Calculated properties

Task: estimate the DFT (r2SCAN) result for AlFeLa2O6 (No. 123).
Answer: D(E) averaged from about 0.2 eV below to about 0.2 eV above E_F 0.102 states/eV per atom, near-E_F spin polarization -52.28 % and largest local spin magnetic moment μ_spin 3.978 Bohr magnetons

Task: estimate the DFT-PBEsol result for NbAlC2 (No. 186).
Answer: single-crystal elastic constant C33 151.9 GPa and single-crystal elastic constant C44 67.82 GPa

Task: estimate the DFT-PBE result for Ga2AlP3 (P3m1) (+1.2% uniaxial strain along [1-100]).
Answer: volume 21.3 Å³/atom

Q: What does DFT (r2SCAN) give for SnGeTe2 (Pmn21) (-2.25% biaxial strain in the (010) plane, other dimensions held)?
A: The calculated energy band gap is 0.00 eV.

Task: estimate the DFT (LDA) result for ScGaN2 (R-3m) (-1.5% uniaxial strain along [11-20]).
Answer: calculated energy band gap 1.32 eV

Task: estimate the DFT-PBE result for SnC (R3m) (+0.75% biaxial strain in the (0001) plane).
Answer: directionally averaged hole effective mass (harmonic mean) 0.161 m_e, elastic strain energy 1.717 meV atom⁻¹ and direction-averaged in-plane stress σ_ip (positive for tension) 2.216 GPa

Task: estimate the DFT-PBEsol result for WPb2O5 (No. 62).
Answer: volume 14.2 Å³/atom

Q: What does DFT-PBEsol give for Fe2Co3Ni3 (P-4m2)?
A: The total magnetic moment per atom is 1.47 μB/atom.